DFT results

With DFT-LDA, we obtain for NbMoS4 (niobium molybdenum sulfide) (space group P-6m2, #187) a density of states within about 0.2 eV of the Fermi level of 0.427 states/eV per atom.
Calculations on InP (space group P63/mmc) with GGA-PBEsol yield a density of states within about 0.2 eV of the Fermi level of 0.349 states/eV per atom, a mean Fermi velocity of 6.977 10⁵ m/s and an energy relative to the zinc blende structure of 243.0 meV/atom.
With DFT-LDA, we obtain for LaMn2SbBi (space group P3m1, #156) a density of states within about 0.2 eV of the Fermi level of 0.680 states/eV per atom, a spin polarisation near the Fermi level of 6.86 % and a largest spin moment on one atom of 3.313 μB.
With GGA-PBEsol, we obtain for D022-TiGa3 (space group I4/mmm, #139) (-3% axial strain in the [110] direction) a density of states within about 0.2 eV of the Fermi level of 0.340 states/eV per atom and a mean Fermi velocity of 5.871 10⁵ m/s.